Simulation summary

Within B3LYP-D4/C-PCM, the aqueous cleavage of the Si-O bond of Si(OH)2(O⁻)-OSiH3 (a cluster model of SiO2 in an alkali) by acid hydrolysis with H3O⁺ (microsolvated by 3 extra waters, 1 mol/L etchant, associative route) (remark: this method missed its lab check) is found to have a Gibbs energy rise at 25 °C (between the two points that set ωB97M-V's barrier) of 90.2 kJ/mol. A Li substitutional (LiC) in C [Fd3̄m, cubic] (defect charge +1, spin moment 2 μB, off-site Li configuration) was studied in r²SCAN + T-matrix (remark: not checked against measurements; leaves out scattering by the defect's spin or reorientation; rough, as an atom is too loosely held to be harmonic), where its resonant phonon-scattering frequency equals 5.1 THz. Within PBEsol on HSE06 geometries, a defect pair of a Ga substitutional on Si and H in an interstitial position (Ga_Si–Hᵢ) in quartz (SiO₂) [P3₂21, trigonal] (charge -1, spin 1/2, about C1 symmetry, nucleus: Si with 4 O at 1.57 to 1.63 Å, 3.23 Å from the atom with the most spin) (remark: this charge is never the stable one; the isotropic part lacks core polarization) is found to have an isotropic ²⁹Si hyperfine coupling a of -20.0 MHz and an axial ²⁹Si hyperfine coupling b (A∥ = a + 2b) of -1.45 MHz. the gas-phase reaction Si(NH2)(NMe2)3 → Si(NMe2)3 + NH2 was studied in a collision-limit estimate on r²SCAN-D4//PBE0-D3(BJ) (remark: not checked against measurements), where its log10 of an upper bound on the high-pressure rate constant in s⁻¹ (200 °C) equals -28.4, its log10 of an upper bound on the high-pressure rate constant in s⁻¹ (300 °C) equals -20.2 and its log10 of an upper bound on the high-pressure rate constant in s⁻¹ (400 °C) equals -14.4. Within r²SCAN+rVV10, W adatom on free-standing graphene with a divacancy having 4 edge C atoms substituted by N (remark: not checked against measurements; leaving the opening costs more) is found to have a barrier to pass through the sheet from where it lands of 0.41 eV. Within r²SCAN with HSE06 band edges, a K substitutional on Ta (KTa) in B-Ta₂O₅ (dopant-favourable growth limit, (Δμ_K, Δμ_Ta) = (-3.67, -8.07) eV with respect to the elements) (remark: not converged with the cell's size; not checked against measurements) is found to have a formation energy with Fermi level at valence band top (charge -4) of 15.22 eV. Within r2SCAN, the 11 O atoms (those within 4 Å of the defect) at an O vacancy (charge 0; the missing O was bonded to 2 In and 1 Ga; nearest metals Ga at 1.5 Å, In at 1.8 Å, In at 2.4 Å, Zn at 3.2 Å and Zn at 3.2 Å) in non-crystalline InGaZnO₄ formed by cooling at 3 kelvin per picosecond (remark: not checked against measurements; a learned potential made the glass) is found to have a mean initial-state O 1s binding-energy shift (relative to the same atoms without the defect) of -0.01 eV. Within scalar-relativistic r²SCAN, a single gas-phase pair of neutral O and Si atoms (most stable electronic state found) is found to have a highest occupied orbital energy (0.8 Å apart) of -2.95 eV, a highest occupied orbital energy (0.9 Å apart) of -5.10 eV, a highest occupied orbital energy (1 Å apart) of -6.50 eV, a highest occupied orbital energy (1.1 Å apart) of -7.10 eV, a highest occupied orbital energy (1.2 Å apart) of -7.40 eV and a highest occupied orbital energy (1.3 Å apart) of -7.58 eV.